The 3-layer microtwin on (111) in GaAs (space group F-43m) (both boundaries taken together, periodic images 59 Å apart) was studied in r2SCAN (remark: not checked against measurements; a shift away from the gap comes only from the repetition), where its computed bandgap narrowing equals 0.008 eV, its ΔEv relative to the perfect crystal equals 0.017 eV and its conduction band offset relative to the perfect crystal (positive upward) equals 0.010 eV. The extrinsic-type stacking fault on the (111) plane of BeTe (space group F-43m) (repeat distance 52 Å) was studied in HSE06 on r2SCAN geometries (remark: a shift away from the gap comes only from the repetition), where its computed bandgap narrowing equals -0.015 eV, its ΔEv relative to the perfect crystal equals 0.018 eV and its conduction band offset relative to the perfect crystal (positive upward) equals 0.033 eV. The inversion domain boundary of the type IDB* on (10-10) in InN (space group P63mc) (repeated every 31 Å) was studied in HSE06 on r2SCAN geometries (remark: not checked against measurements; a shift away from the gap comes only from the repetition), where its computed bandgap narrowing equals -0.007 eV, its ΔEv relative to the perfect crystal equals 0.009 eV and its conduction band offset relative to the perfect crystal (positive upward) equals 0.016 eV. The I1 stacking fault on (0001) in BeO (space group P63mc) (under 3% tensile strain along the plane's normal, counting the work against that constant stress, repeated every 47 Å) was studied in TASK on r2SCAN geometries (remark: not checked against measurements), where its computed bandgap narrowing equals 0.031 eV, its ΔEv relative to the perfect crystal equals 0.020 eV and its conduction band offset relative to the perfect crystal (positive upward) equals -0.011 eV.